DFT results

Within r2SCANh, AgIn3As2Te2 in P-4m2 is found to have a total magnetic moment per atom of 0.00 μB per atom.
K2ThMo3O12 (potassium thorium molybdenum oxide) in C2/c was studied in r2SCAN, where its total magnetic moment per atom equals 0.00 μB per atom.